Task: estimate the hybrid DFT (HSE06) result for the (10-10) facet of Ga1 Pd2 Sc1 (P6_3/mmc) (11.1 Å thin film).
Answer: vacuum work function 3.72 eV

Q: What does r2SCAN+rVV10 give for the point defect Sn(P) in Ag1 O4 P1 Zn1 (I-4) (sublattice concentration 1/5)?
A: The substitutional energy is 5.94 eV.

Task: estimate the DFT-PBEsol result for LiZrRhSn (F-43m) (remark: without LO-TO splitting).
Answer: highest Γ-point phonon frequency 392 1/cm

Task: estimate the hybrid DFT (HSE06) result for the (110) surface of Ti2V2GaS8 (Imm2) (9.7 Å film) (remark: doubtful).
Answer: electron affinity χ 5.10 eV

Q: What does MACE-MPA-0 (machine-learned potential) give for the point defect Hf(Sb)⁰ in Hf6 Sb2 V1 (P31m) (27 atoms per supercell, pure elements as reference)?
A: The defect formation enthalpy ΔHf is 2.74 eV.

Task: estimate the hybrid DFT (HSE06) result for the point defect Sb(P) (next to 4 In) in As1 Ga1 In1 P1 (P-4m2) (sublattice concentration 1/8) (remark: doubtful: it includes the strain energy of another functional's geometry).
Answer: substitutional energy 0.71 eV

Q: What does DFT-PBEsol give for Cs1 Cu1 Np1 S3 (Cmcm)?
A: The DOS within ~0.4 eV of EF is 0.999 states/eV per atom, the near-EF spin polarization is 99.99 % and the maximum local spin moment is 2.921 μB.

Q: What does r2SCAN+D3(BJ)-ATM give for the point defect Bi(Cd) (site 2 of 2) in ordered Cd0.75Hg0.25Te (I-42m) (sublattice concentration 1/15) (remark: doubtful)?
A: The substitutional energy is 2.10 eV.

Q: What does DFT (r2SCAN) give for a neutral H interstitial in ZnAl4O7 (C2/c) (48-atom cell, from the pure elements)?
A: The defect formation enthalpy ΔHf is 2.88 eV.

Q: What does hybrid DFT (HSE06) give for the point defect Zr(Mg)⁰ in Ga2 Mg1 Zr1 (P4/mmm) (32 atoms per supercell, pure elements as reference) (remark: doubtful: it includes the strain energy of another functional's geometry)?
A: The defect formation enthalpy ΔHf is 0.25 eV.

Task: estimate the hybrid DFT (HSE06) result for the point defect Al(W)⁰ (14-fold site) in Al1 Nb5 W4 (P4/mmm) (40 atoms per supercell, pure elements as reference) (remark: doubtful: it includes the strain energy of another functional's geometry).
Answer: defect formation enthalpy ΔHf -0.16 eV

Q: What does HSE03 give for Ir1 Mn1 Ti4 (P4/mmm)?
A: The DOS within ~0.2 eV of EF is 0.788 states/eV per atom, the near-EF spin polarization is -2.67 % and the maximum local spin moment is 0.062 μB.